ZnGa2GeAs4 (space group I-42m) was studied in r²SCAN, where its atomic volume equals 22.7 Å³/atom. ZnBeTe2 (space group Pna21) was studied in HSE06, where its atomic volume equals 25.4 Å³/atom. Within r2SCAN+rVV10, ThRhPt2 (space group #123) (non-spin-polarized) is found to have an atomic volume of 18.0 Å³/atom. Within r²SCAN, SrCu2As2 (space group #139) is found to have an atomic volume of 19.0 Å³/atom.